Computed values

Within r2SCAN, Ca3InN3 [P21/c, monoclinic] is found to have a Bader volume averaged over Ca sites of 13.4 Å3, a Bader volume averaged over In sites of 17.3 Å3 and a Bader volume averaged over N sites of 19.5 Å3.
Within r2SCAN, Ba3MgZn2 [P4/mmm, tetragonal] is found to have a Bader volume averaged over Ba sites of 33.0 Å3, a Bader volume averaged over Mg sites of 43.8 Å3 and a Bader volume averaged over Zn sites of 37.9 Å3.
Within r2SCAN+rVV10, CsCuZnTe2 [Cmme, orthorhombic] is found to have a Bader volume averaged over Cs sites of 39.1 Å3, a Bader volume averaged over Cu sites of 21.1 Å3, a Bader volume averaged over Zn sites of 16.2 Å3 and a Bader volume averaged over Te sites of 42.6 Å3.
CaPdTe [P63/mmc, hexagonal] was studied in r2SCAN, where its Bader volume averaged over Ca sites equals 14.3 Å3, its Bader volume averaged over Pd sites equals 24.7 Å3 and its Bader volume averaged over Te sites equals 33.3 Å3.